Calculated properties

MgRhP (magnesium rhodium phosphide) (P63/mmc, hexagonal) was studied in r2SCAN+rVV10, where its net spin moment equals 0.0 Bohr magnetons per atom. Within DFT-r2SCAN, Hf3ZnO (hafnium zinc oxide) (Cmcm, orthorhombic) is found to have a ρ(300 K) for 8 nm × 8 nm wire from r2SCAN of 30.1 micro-ohm cm.